Compound	System	Theory	Remark	Result
aqueous cleavage of the Ge-Ge bond of Ge(OGeH3)(GeH3)2-GeH3 (a cluster model of germanium under its native oxide) by water	3 further explicit waters, in pure water, associative path	r2SCAN-D4/SMD//B3LYP-D4	this method missed its lab check; ωB97M-V's barriers for Ge and SiGe are far above those from measured etch rates	activation free energy at 25 °C (largest rise from the reactants or any earlier minimum) 133.3 kJ mol⁻¹; log10 of the per-bond transition state theory rate in s⁻¹ at 25 °C in pure H2O -10.6
Si-N bond scission by aqueous H3PO4 in SiF3-NHSiH3 (a model cluster for Si3N4)	4 further explicit waters, etchant at 1 mol/L, associative path	LC-ωPBE-D3(BJ)/SMD//B3LYP-D4	this method missed its lab check; another path, with a much lower barrier, may be taken instead; ωB97M-V's Si-N barriers are far below those from measured etch rates	activation free energy at 25 °C (largest rise from the reactants or any earlier minimum) 50.1 kJ mol⁻¹; log10(k_Eyring/s⁻¹) per bond at 25 °C with 1 mol/L etchant 4.0
OH⁻ attack on a GeH2(SiH3)-SiH3 cluster representing SiGe with Ge–Si bond rupture in aqueous medium	6 further explicit waters, etchant at 1 mol/L, direct path with no adduct	ωB97M-V/C-PCM//B3LYP-D4	this method missed its lab check; ωB97M-V's barriers for Ge and SiGe are far above those from measured etch rates	activation free energy at 25 °C (largest rise from the reactants or any earlier minimum) 121.3 kJ mol⁻¹; log10(k_Eyring/s⁻¹) per bond at 25 °C with 1 mol/L etchant -8.5
aqueous oxidation of the Si-Si bond of SiH2-SiH2 in the ring SiH2(SiH2)4 (a cluster model of amorphous silicon) by peracetic acid	3 further explicit waters, etchant at 1 mol/L, multistep oxidation	r2SCAN-D4/SMD//B3LYP-D4	this method missed its lab check	activation free energy at 25 °C (largest rise from the reactants or any earlier minimum) 81.2 kJ mol⁻¹; log10(k_Eyring/s⁻¹) per bond at 25 °C with 1 mol/L etchant -1.4
SiF3-H Si-H oxidation by H2O2 with HCl, aqueous	3 further explicit waters, etchant at 1 mol/L, its parts already together, multistep oxidation	ωB97M-V/SMD//B3LYP-D4	this method missed its lab check	activation free energy at 25 °C (largest rise from the reactants or any earlier minimum) 96.0 kJ mol⁻¹; log10 of the pseudo-first-order Eyring rate constant per bond in s⁻¹ at 25 °C and 1 mol/L preassociated etchant -4.0
Si-N bond scission by aqueous HF in Si(OH)3-NH2 (a model cluster for Si3N4)	no further explicit waters, etchant at 1 mol/L, associative path	r2SCAN-D4/SMD//B3LYP-D4	this method missed its lab check; ωB97M-V's Si-N barriers are far below those from measured etch rates	activation free energy at 25 °C (largest rise from the reactants or any earlier minimum) 21.0 kJ mol⁻¹; log10(k_Eyring/s⁻¹) per bond at 25 °C with 1 mol/L etchant 9.1
F⁻-induced Ge–Si bond scission in the SiGe model cluster GeH2(SiH3)-SiH3 in water	1 further explicit water, etchant at 1 mol/L, direct path with no adduct	DLPNO-CCSD(T)/CBS//B3LYP-D4 plus ωB97M-V/SMD solvation	this method missed its lab check; with so few waters the barrier may be far off; ωB97M-V's barriers for Ge and SiGe are far above those from measured etch rates	activation free energy at 25 °C (largest rise from the reactants or any earlier minimum) 153.7 kJ mol⁻¹; log10(k_Eyring/s⁻¹) per bond at 25 °C with 1 mol/L etchant -14.1
HF2⁻ attack on a Si(GeH3)3-OH cluster representing SiGe with Si–O bond rupture in aqueous medium	3 further explicit waters, etchant at 1 mol/L, associative path	PBE0-D3(BJ)/SMD//B3LYP-D4	this method missed its lab check	activation free energy at 25 °C (largest rise from the reactants or any earlier minimum) 56.8 kJ mol⁻¹; log10(k_Eyring/s⁻¹) per bond at 25 °C with 1 mol/L etchant 2.8
H2SO4-assisted Si(NHSiH3)2F-NHSiH3 + H2O reaction (aqueous Si–N cleavage, silicon nitride cluster model)	3 further explicit waters, etchant at 1 mol/L, its parts already together, an alternative to the lowest path found, associative path	PBE0-D3(BJ)/SMD//B3LYP-D4	this method missed its lab check; rough, as a constrained structure stands in for a saddle; ωB97M-V's Si-N barriers are far below those from measured etch rates	activation free energy at 25 °C (largest rise from the reactants or any earlier minimum) 38.3 kJ mol⁻¹
H2O2-mediated Si–O bond scission in the SiO2 model cluster SiF3-OSiH3 in water without cleavage of the etchant's O–O bond	3 further explicit waters, etchant at 1 mol/L, associative path	DLPNO-CCSD(T)/CBS//B3LYP-D4 plus ωB97M-V/SMD solvation	this method missed its lab check	activation free energy at 25 °C (largest rise from the reactants or any earlier minimum) 74.8 kJ mol⁻¹; log10(k_Eyring/s⁻¹) per bond at 25 °C with 1 mol/L etchant -0.3
the aqueous cleavage of the Si-C bond of Si(OH)3-CH3 (a cluster model of a low-k organosilicate) by F⁻	no further explicit waters, etchant at 1 mol/L, associative path	PBE0-D3(BJ)/SMD//B3LYP-D4	this method missed its lab check; B3LYP-D4 and ωB97M-V disagree, so the saddle may be misplaced; with so few waters the barrier may be far off	activation free energy at 25 °C (largest rise from the reactants or any earlier minimum) 116.8 kJ mol⁻¹; log10(k_Eyring/s⁻¹) per bond at 25 °C with 1 mol/L etchant -7.7
aqueous oxidation of the Si-H bond of Si-H on the dimer of a nine-atom cage cut from Si(100) and capped with H (a cluster model of silicon) by peracetic acid with HF	3 further explicit waters, etchant at 1 mol/L, its parts already together, an alternative to the lowest path found, multistep oxidation	ωB97M-V/SMD//B3LYP-D4	this method missed its lab check	activation free energy at 25 °C (largest rise from the reactants or any earlier minimum) 134.5 kJ mol⁻¹